Calculated properties

formula & symmetry & system & functional & work function [eV] \\
\hline
trigonal BeRu$_3$V$_2$(21-32) surface & P-3m1 & - & DFT (r2SCAN) & 4.20 \\
tetragonal GaWTi$_2$(103) surface & P4/mmm & - & DFT (r2SCAN) & 4.41 \\
orthorhombic Ni$_3$B(001) surface & Pnma & without spin polarization & DFT-PBEsol & 5.15 \\
monoclinic AgLa$_4$Te$_3$(111) surface & P2/c & - & DFT (r2SCAN) & 2.82 \\
hexagonal InY$_3$(20-21) surface & P6$_3$/mmc & - & DFT-PBEsol & 3.43 \\
hexagonal Cu$_4$ScLa(10-13) surface & P6/mmm & - & r²SCAN+rVV10 & 3.43 \\
hexagonal Ni$_2$Co$_3$Y(11-21) surface & P6/mmm & - & DFT (r2SCAN) & 4.03 \\
cubic InBa$_3$O(100) surface & Pm-3m & - & DFT (r2SCAN) & 2.00 \\
MnFeB & Fmmm & (113) surface & DFT (r2SCAN) & 4.48 \\
γ-TiAl & P4/mmm & (100) surface & DFT (r2SCAN) & 4.40 \\
cubic RhOsHf$_2$(110) surface & Fm-3m & - & DFT (r2SCAN) & 4.33 \\
monoclinic Zr$_8$C$_2$N$_3$(001) surface & C2/m & - & DFT (r2SCAN) & 3.74 \\